Calculated properties

Compound	Symmetry	Case	Functional	Result
Li₂AgAl	F-43m, No. 216	(110) surface plane, film thickness 8.8 Å	DFT (PBEsol)	workfunction 3.96 eV
TiRuO₄	Cmmm, No. 65	-	revPBE	density of electronic states g(E) within roughly 0.2 eV on either side of the Fermi level 0.570 states/eV per atom; spin polarization ratio near the Fermi energy -37.15 %; largest local magnetic moment (spin contribution) 0.891 μB
SrCaTe₂	P4/mmm, No. 123	(110) surface plane, film thickness 16.2 Å	r2SCAN meta-GGA	surface formation energy 0.33 J m-2
In₂GaAl₂As₅	R3m, No. 160	(11-20) surface plane, film thickness 6.2 Å	DFT (PBEsol)	surface formation energy 0.67 J m-2